{"compound": "MgNi2", "space_group": "Pnma", "system": "with the lattice vectors of MgPd2", "method": "HSE", "DOS within ~0.4 eV of EF [states/eV per atom]": 0.323, "spin polarisation in the vicinity of the Fermi level [%]": -19.96, "highest spin moment of any atom [μB]": 1.013}
{"compound": "CdZn5S6", "space_group": "R3", "system": "+3% [11-20] uniaxial strain", "method": "SOGGA", "orientationally averaged effective hole mass (harmonic average) [m_e]": 0.409}
{"compound": "TiPt2S6", "space_group": "R-3", "method": "rev-vdW-DF2", "conduction-band effective mass [m_e]": 1.46}
{"compound": "C4N4O4Sn", "space_group": "P2_1/c", "method": "r2SCAN+D3(BJ)", "cell volume per atom [Å³ per atom]": 14}
{"compound": "MoIr3", "space_group": "P63/mmc", "method": "vdW-DF-cx", "remark": "doubtful", "DOS within ~0.2 eV of EF [states/eV per atom]": 0.669}
{"compound": "Sr2CdO3", "space_group": "I4/mmm", "method": "GGA-PBEsol", "remark": "doubtful", "orientationally averaged effective hole mass (harmonic average) [m_e]": 1.239}
{"compound": "Lu2NiGa", "space_group": "P4/mmm", "method": "GGA-PBEsol", "calculated bandgap energy [eV]": 0.0}
{"compound": "TaNbAu8Ag2", "space_group": "P4/mmm", "system": "+0.75% [001] uniaxial strain", "method": "rMS-RPBEl", "DOS within ~0.4 eV of EF [states/eV per atom]": 0.457}